DFT results

magnesium niobate (#12) was studied in DFT (r2SCAN) (remark: doubtful), where its m_e* equals 1.50 m0.

MoRhCu2 (P4/mmm) was studied in DFT (LDA), where its density of states within about 0.2 eV of the Fermi energy equals 1.216 states/eV per atom and its Fermi velocity averaged over the Fermi surface equals 2.936 10⁵ m/s.